First-principles data

When a surface O atom (bonded to 2 H and 2 Al; donating an H bond to Cl, donating an H bond to O; level with the adsorbate-free surface's top heavy atom) beside intact adsorbed Si2Cl6 on hydroxylated α-Al2O3(0001), with 15.3 bridging OH per nm² (coverage 0.73 per nm²) is calculated with HSE06 ΔSCF on r2SCAN+rVV10 geometries (remark: its lab check passed, but had no case like this; partly dissociated, with a bond stretched by over 18%; a bond of the surface opens), the O 1s binding energy (referenced to the vacuum level of the adsorbate-free surface, calibrated to one measured line) is 537.59 eV and the O 1s binding energy shift relative to the substrate peak is 3.43 eV. We ran HSE06 ΔSCF on r2SCAN+rVV10 geometries on a surface O atom (bonded to Si, and to Hf of the adsorbate; 0.2 Å below the adsorbate-free surface's top heavy atom) beside the adsorbed product of the step O-H* + HfCp2Cl2 → O-Hf(C5H5)2Cl* + HCl on α-cristobalite SiO2 (101) with silanol number α_OH = 4.9 nm⁻² (single silanols) (0.61 nm⁻² coverage) (remark: its lab check passed, but had no case like this; the product may have lower forms) and found that its O 1s binding energy (referenced to the vacuum level of the adsorbate-free surface, calibrated to one measured line) is 536.65 eV and its O 1s binding energy shift relative to the substrate peak is -1.30 eV. We ran HSE06 ΔSCF on r2SCAN+rVV10 geometries on an O atom (in C5HF6O2; bonded to C, and to Hf of the surface; one of 2 alike) of reacted hexafluoroacetylacetone (enol) (split into C5HF6O2 (on Hf) and H (on O)) on clean (-111) face of HfO2 in the monoclinic phase (0.76 nm⁻² coverage) (remark: its lab check passed, but had no case like this; other products may be lower; less sure, as electrons probably drifted into a level that the hole pulls down) and found that its O 1s binding energy (referenced to the vacuum level of the adsorbate-free surface, calibrated to one measured line) is 537.38 eV and its O 1s binding energy shift relative to the substrate peak is 1.90 eV.